First-principles data

[r²SCAN+rVV10] Sr3B2S6 (space group C2/c, no. 15), Ag at an interstitial site: binding energy of one added Ag atom = -1.99 eV, volume that one added Ag atom takes up = 7.2 Å³, change of the cell's net moment with one Ag atom added = 1 μB
[r²SCAN+rVV10] HgCdTe2 (space group R3m, no. 160), Ag at an interstitial site: binding energy of one added Ag atom = -1.21 eV, volume that one added Ag atom takes up = 19.5 Å³, change of the cell's net moment with one Ag atom added = 0.00 μB
[DFT-r2SCAN] HgCd4Te5 (space group R3m, no. 160), Ag at an interstitial site (remark: may include the filling of a band): binding energy of one added Ag atom = -1.27 eV
[DFT-r2SCAN] Ti2S (space group Pnnm, no. 58), Ag at an interstitial site (remark: with one S atom pushed out of its site, with the framework broken): binding energy of one added Ag atom = -3.86 eV
[DFT-r2SCAN] tetragonal gadolinium molybdate, Ag at an interstitial site (remark: may include the filling of a band): binding energy of one added Ag atom = -2.10 eV
[r²SCAN+rVV10] HgCd4S5 (space group R3m, no. 160), Ag at an interstitial site (remark: may include the filling of a band): binding energy of one added Ag atom = -1.50 eV
[r²SCAN+rVV10] Cd2TeSe (space group P-4m2), interstitial Ag: binding energy of one added Ag atom = -1.69 eV, volume that one added Ag atom takes up = 15.2 Å³, change of the cell's net moment with one Ag atom added = 0.00 μB
[r²SCAN+rVV10] Hg2CdTe2S (space group Cmc21, no. 36), Ag at an interstitial site (remark: may include the filling of a band): binding energy of one added Ag atom = -1.30 eV
[DFT-r2SCAN] MgIn2GeN4 (space group I-42m), interstitial Ag (remark: with one Mg atom pushed out of its site, may include the filling of a band): binding energy of one added Ag atom = -4.20 eV
[DFT-r2SCAN] Dy2FeN3 (space group Immm, no. 71), Ag at an interstitial site (remark: may include the filling of a band): binding energy of one added Ag atom = -6.10 eV
[r²SCAN+rVV10] Hg2ZnSe3 (space group Cc, no. 9), Ag at an interstitial site: binding energy of one added Ag atom = -1.30 eV, volume that one added Ag atom takes up = 19.0 Å³, change of the cell's net moment with one Ag atom added = 0.00 μB
[DFT-r2SCAN] spinel zinc gallate, Ag at an interstitial site: binding energy of one added Ag atom = -5.08 eV, volume that one added Ag atom takes up = 39.2 Å³, change of the cell's net moment with one Ag atom added = 0.00 μB
[DFT-r2SCAN] Ca2Mg(PO4)2 (space group P21/c, no. 14), Ag at an interstitial site: binding energy of one added Ag atom = -4.12 eV, volume that one added Ag atom takes up = 22.1 Å³, change of the cell's net moment with one Ag atom added = 1 μB
[DFT-r2SCAN] SrGd2O4 (space group Pnma, no. 62), Ag at an interstitial site (remark: with the framework broken): binding energy of one added Ag atom = -5.57 eV
[r²SCAN+rVV10] BaB4S7 (space group Pmn21), interstitial Ag (remark: may include the filling of a band): binding energy of one added Ag atom = -4.17 eV
[SCAN] Ba2Mg(AsO4)2 (space group P21/c), interstitial Ag (remark: in a cell of 52 atoms): binding energy of one added Ag atom = -2.72 eV
[DFT-r2SCAN] Ni5Ge2 (space group P63cm, no. 185), Ag at an interstitial site (remark: with one Ni atom pushed out of its site, with the framework broken): binding energy of one added Ag atom = -1.45 eV
[r²SCAN+rVV10] Zn2TeSe (space group R3m, no. 160), Ag at an interstitial site (remark: may include the filling of a band): binding energy of one added Ag atom = -2.32 eV